{"compound": "Si(110)/SiO2 interface", "system": "Si dangling bond (backed by three Si, a centre of the Pb family) near the interface, 0.9 Å into the Si from interface 1, total charge 0, reaction: Si• + NH3 → Si-NH2 + H", "method": "HISS", "remark": "one path at one site in one model; the released atom ends up bonded, not free; an end point may not be fully relaxed; more than one step, with one saddle converged; the path dips below its start; not checked against measurements", "activation energy of the forward reaction [eV]": 0.96}
{"compound": "Si DB (Si_3 back-bonded) near SiO2/Si0.75Ge0.25(001), with Si0.75Ge0.25 strained to Si", "system": "0.8 Å into the Si0.75Ge0.25 from interface 2, total charge 0, reaction: Si-H → bare Si + H in a nearby bond", "method": "RPBE", "remark": "one path at one site in one model; the same calculation in HSE06 missed its lab check", "activation energy of the forward reaction [eV]": 2.19}
{"compound": "threefold-coordinated C atom (Si_3≡C•) near the interface of SiO2 on polar 4H-SiC faces", "system": "0.8 Å into the 4H-SiC from interface 2, the C face, (000-1), of 4H-SiC against SiO2, total charge 0, reaction: C• + HF → C-F + H", "method": "HSE06 hybrid DFT", "remark": "one path at one site in one model; not checked against measurements", "activation energy of the forward reaction [eV]": 2.65, "Ea,rev [eV]": 1.09, "energy of reaction (final minus initial state) [eV]": 1.55}
{"compound": "oxygen vacancy near the a-SiO2/a-InGaZnO4 interface (model 2)", "system": "0.5 Å into the amorphous SiO2 from interface 2, total charge +2, reaction: H in the O vacancy + H on a nearby anion → the vacancy + H2", "method": "HSE06 hybrid DFT", "remark": "one path at one site in one model; the reactants have a lower arrangement; not checked against measurements", "activation energy of the forward reaction [eV]": 0.28, "energy of reaction (final minus initial state) [eV]": -0.30}